Q: What does DFT-HSE06 give for triclinic Mg5Ta4O15 (P1, triclinic)?
A: The theoretical minimum direct band gap is 5.26 eV.